First-principles data

According to DFT (r2SCAN), K<sub>2</sub>F<sub>3</sub> (#74) has an average Bader volume per K atom of 19.2 Å^3 and an average Bader volume per F atom of 17.2 Å^3.

At the DFT (r2SCAN) level, Rb2CuHgF6 (I4/mmm) shows a m<sub>e</sub>* (DOS) of 1.6 mₑ, a 300 K effective density of conduction-band states N<sub>C</sub> of 4.9e+19 cm⁻³, an energy of the next same-spin conduction band above the lowest conduction band of 2.17 eV, an energy offset to the CBM of the other spin channel of 0.68 eV, a hole mass of 2.7 mₑ and a hole density-of-states effective mass of 2.0 mₑ.

At the DFT (r2SCAN) level, AgInMoO<sub>5</sub> (#15) shows an atomic volume of 14.9 Å³ per atom.

At the DFT (r2SCAN) level, YPt<sub>2</sub>In<sub>2</sub> (#129) shows a width of the hyperbolic region of 0.00 eV and an average interband ε₂ between 800 and 2500 nm of 40.